DFT results

Compound  Symmetry  System  Method  Remark  Result
bixbyite indium sesquioxide  Ia-3  Al_{In} center, In site surrounded by 6 O atoms averaging 2.19 Å away, m_tot(q = +1) = 1 μB, m_tot(q = 0) = 0 μB, q = 0 not in its ground-state configuration  r²SCAN + one-dimensional multiphonon theory with HSE06 coupling  the host also self-traps holes; from an extrapolated curve; such values missed their lab check badly, and real capture can be far faster  direct multiphonon hole capture cross-section at 300 K, charge state 0 9.6e-18 cm²
YAG (yttrium aluminum garnet)  Ia-3d  Ti_{Al} center, at the 16a Wyckoff position with 6 O nearest neighbours, average distance 1.92 Å  HSE06 hybrid DFT  this method missed its lab check on levels  free-to-bound emission linewidth at 300 K (hole capture in charge state 0) 0.75 eV
tetragonal diplatinum silicide  I4/mmm  -  PBEsol + Boltzmann transport  the same calculation in r2SCAN missed its lab check  ρa(673 K), phonon-limited 11.2 uOhm cm; electrical resistivity due to phonon scattering at 673 K, current along c 8.00 uOhm cm; average electrical resistivity over crystal directions at 673 K, phonon scattering only 9.86 uOhm cm
CsCl-type nickel monoaluminide  -  -  TASK  not checked against measurements  ρλ at constant λ 7.34 ×10⁻¹⁶ Ω m²
Al(CH3)ClF adsorbed on Al/Rh-terminated RhAl(110)  -  -  r²SCAN+rVV10//rev-vdW-DF2  the same calculation in rev-vdW-DF2 missed its lab check; some starts fell apart, so it may be short-lived  Ead (negative = bound) -2.15 eV; formation energy E_f with respect to solid aluminum and gaseous CH4, HCl, HF and H2 -3.94 eV
bare Ru(0001)  -  surface Ru atom (bonded to H and 9 Ru; level with the adsorbate-free surface's top heavy atom; one of 2 alike) beside intact adsorbed SiMe3(NHSiMe3), coverage 0.99 per nm²  PBEsol ΔSCF on r²SCAN+rVV10 geometries  its lab check passed, but had no case like this; at best metastable, as a reacted form is lower  Ru 3d5/2 XPS peak position on a Fermi-referenced binding-energy scale calibrated with one measured line 279.73 eV; Ru 3d5/2 chemical shift referenced to the substrate's own Ru 3d5/2 line -0.26 eV
hexagonal silicon carbide  P63mc  4H polytype, [10-10] uniaxial compression, all other stress components zero  r2SCAN meta-GGA  -  d(Si–C) of the most stretched bond at compressive strain εc = 10% 1.859 angstrom; d(Si–C) of the most stretched bond at compressive strain εc = 12% 1.859 angstrom; d(Si–C) of the most stretched bond at compressive strain εc = 14% 1.860 angstrom; d(Si–C) of the most stretched bond at compressive strain εc = 16% 1.866 angstrom; d(Si–C) of the most stretched bond at compressive strain εc = 16.6% 1.868 angstrom; d(Si–C) of the most stretched bond at compressive strain εc = 17.3% 1.871 angstrom
gas-phase EI fragmentation RuO2F2 + e⁻ → [RuO2F]⁺ + F + 2e⁻  -  -  ωB97M-V//ωB97X-D3(BJ)  not checked against measurements; the double hybrid and the other functionals disagree; a ground state's spin is unsure  thermodynamic threshold energy at 0 K 14.03 eV